DFT results

trigonal ordered In0.25Ga0.75Se0.5S0.5 in No. 156, point defect Zn_In, sublattice concentration 1/4 by PBE+D3(BJ) -> lattice constant a 3.759 Å, lattice constant c 15.59 Å, mean distance from the doped site to its 4 nearest neighbours 2.370 Å, change in volume per atom -2.258 %